1. ZnSb2O6 (P42/mnm), (001) surface, 4.7 Å film: PBE+D3(BJ) valence band maximum below the vacuum level 6.85 eV
2. ScAg2, (100) film, about 7 Å thick, with Mg for the outermost Ag: PBE vacuum work function 3.56 eV
3. t-O2Zr, (100) slab, 5.4 Å thick: HSE06@PBE EA 1.47 eV [experimental value: O2Zr (phase not stated): electron affinity 2.5 eV]
4. hexagonal diamond Si (P63/mmc), (11-20) surface, 9.6 Å film, hydrogen-capped: PW91 EA 3.46 eV
5. CdHgS2 (P3m1): PBEsol a-axis lattice constant 4.149 Å, cell length c 6.745 Å
6. ordered Ga0.5Al0.5 (R-3m): PBEsol volume per atom 16.7 A^3/atom
7. CHf3N2 (Immm): PBEsol (remark: doubtful: it includes the strain energy of another functional's geometry) heat of formation -1.85 eV atom⁻¹
8. alpha-As2Te3, (100) slab, 20.9 Å thick: HSE06@PBE computed bandgap 0.86 eV [experimental value: bulk As2Te3 (monoclinic, C2/m): band gap 1.0 eV (0 K)]
9. PtNiZn2, (110) film, about 9 Å thick ({101} on the underlying tetragonal axes), with Cu for the outermost Ni: RPBE (remark: doubtful) density of states N(E) averaged over approximately EF ± 0.2 eV 0.383 states/eV per atom
10. NbSe2 (P6_3/mmc): PBE (remark: doubtful: it includes the strain energy of another functional's geometry) heat of formation -0.85 eV atom⁻¹
11. AlAs6BGa2In2 (Cm): PBEsol (remark: doubtful: the gap is so narrow that the bands may be inverted) harmonic mean of the directional hole effective masses 0.061 m₀
12. NbO8TaY2 (C2), neutral Nb_Y defect (site 2 of 2), cell size N_atoms = 24: r²SCAN total spin magnetic moment of the cell 1.999 μB, highest spin moment of any atom 1.442 μB